{"compound": "Nb2Ta", "space_group": "C2/m", "system": "uniaxially strained by +0.5% along [100]", "method": "PBEsol", "remark": "doubtful: it relaxed to a cell whose proportions differ from the given one's by over 8%", "lowest Γ-point phonon frequency excluding acoustic modes (imaginary reported as negative) [cm-1]": 152.6}
{"compound": "IrAgCu3", "space_group": "Cm", "system": "(001)-plane biaxial strain: +3.6%", "method": "PBEsol", "remark": "without LO-TO splitting", "maximum zone-center phonon frequency (no LO-TO splitting) [cm-1]": 249}
{"compound": "Na5Ge2", "space_group": "R-3m", "method": "HSE06", "lowest Γ-point phonon frequency excluding acoustic modes (imaginary reported as negative) [cm-1]": 54.72}
{"compound": "Nb5Pt", "space_group": "Cmmm", "method": "HSE06", "remark": "without LO-TO splitting", "maximum zone-center phonon frequency (no LO-TO splitting) [cm-1]": 246}
{"compound": "SbTe2", "space_group": "C2/m", "method": "PET-OMAD-S+D3(BJ) (machine-learned potential)", "volume per atom [A^3/atom]": 29}
{"compound": "GaAlSb2", "space_group": "C2/m", "method": "r2SCAN", "remark": "doubtful: the gap is so narrow that the bands may be inverted", "directionally averaged hole effective mass (harmonic mean) [m0]": 0.197}
{"compound": "CaSb2SnO6", "space_group": "R3", "method": "MACE-MPA-0 (machine-learned potential)", "polycrystalline shear modulus in the Voigt-Reuss-Hill approximation [GPa]": 18.92, "aggregate Young's modulus Y (VRH) [GPa]": 49.36, "elastic stiffness c11 [GPa]": 103.7, "elastic stiffness c12 [GPa]": 54.37, "elastic stiffness c13 [GPa]": 11.38, "elastic stiffness c33 [GPa]": 54.67}
{"compound": "Cs2CoF6", "space_group": "Fm-3m", "method": "r2SCAN", "remark": "doubtful: the run may have ended in a false, metastable or unconverged electronic or spin state", "magnetic moment [μB per atom]": 0.6}